Computed values

| Crystal | Symmetry | Method | D(E$_F$) with spin-orbit interaction [per eV per atom] |
|---|---|---|---|
| Ag$_4$TeS$_5$ | I4/m | r²SCAN | 0.41 |
| Heusler YPd2Pb | Fm-3m | r²SCAN | 0.45 |
| Bi$_2$Fe$_2$O$_7$ | Fd-3m | r2SCAN+U | 0.40 |
| HfTe$_3$ | P2$_1$/m | r2SCAN+rVV10 | 0.28 |
| Hf$_2$SnC MAX phase | - | r²SCAN | 0.38 |
| YbHg | Pm-3m | r²SCAN | 1.66 |
| TaAs | I4$_1$md | r²SCAN | 0.05 |
| Sc$_3$Ir$_4$Sn | R-3m | r²SCAN | 0.35 |